First-principles data

Crystal; Space group; Functional; Result
LiBi2RuO6 (lithium bismuth ruthenium oxide); P2_1/c, no. 14; r2SCAN; "E above hull 9 meV per atom; cohesive energy Ec 4.34 eV/atom; volumetric mass density 8.46 g/cm3; SOC-corrected formation energy -1.296 eV/atom"
CaZn2Ti2O7 (calcium zinc titanium oxide); Imm2, no. 44; r2SCAN; energy separation between the two highest valence bands 0.51 eV